DFT results

CdIn4As4Se (R3m, no. 160) was studied in r2SCAN+rVV10, where its formation energy equals -0.42 eV per atom. Ta2Co (I4/mcm, no. 140) was studied in r2SCAN, where its formation energy equals -0.18 eV per atom. Y2Ir (Pnma) was studied in r2SCAN, where its formation energy equals -0.74 eV per atom. Within PBEsol, ZrMnFe (Amm2, no. 38) is found to have a formation energy of -0.23 eV per atom.